DFT results

Within HISS, the (100) surface of sodium iron fluoride NaFeF<sub>3</sub> [Pnma] (8.5 Å slab) (remark: doubtful: this k-mesh is coarse for a metal) is found to have an ionisation energy of 6.40 eV.
Within vdW-DF3-opt2, a sheet of HfSSe [Cm] (2 layers) is found to have an ionisation energy of 5.97 eV.
A sheet of Hf2SSe3 [P2/m] (1 layer) was studied in r2SCAN+D3(BJ), where its ionisation energy equals 6.02 eV.
A 2D slab of AgBSe<sub>2</sub> [P-1] (layer count 2) was studied in r2SCAN+D3(BJ), where its ionisation energy equals 5.69 eV.
The (010) surface of lead tin sulfide Pb<sub>2</sub>SnS<sub>3</sub> [Pmmn] (6.2 Å slab) was studied in r2SCAN, where its ionisation energy equals 4.02 eV.
A 2D slab of SiTe [C2] (1L nanosheet) was studied in r2SCAN+D3(BJ), where its ionisation energy equals 4.42 eV.
The (010) surface of Ga<sub>3</sub>AlAs<sub>2</sub>Sb<sub>2</sub> [Cm] (6.3 Å slab) was studied in r2SCAN, where its ionisation energy equals 5.09 eV.
Within r2SCAN+rVV10, a 2D slab of Sb<sub>6</sub>STe<sub>8</sub> [Cm] (1L nanosheet) (remark: doubtful) is found to have an ionisation energy of 5.29 eV.
The (110) surface of indium aluminum arsenide InAl<sub>2</sub>As<sub>3</sub> [Cmc2<sub>1</sub>] (12.3 Å slab) was studied in WC, where its ionisation energy equals 5.13 eV.
Within HSE06, a (11-20)-oriented slab of potassium copper chloride KCuCl<sub>2</sub> (roughly 10 angstroms thick, using the ordered phase's crystallographic axes, outermost potassium atoms replaced by cesium) is found to have an ionisation energy of 6.07 eV.
The (10-11) surface of titanium selenide Ti<sub>2</sub>Se<sub>3</sub> [R-3c] (10.3 Å slab) was studied in r2SCAN, where its ionisation energy equals 5.08 eV.
Within r2SCAN, the (100) surface of TiSiO<sub>4</sub> [P-42<sub>1</sub>m] (10.9 Å slab) is found to have an ionisation energy of 7.97 eV.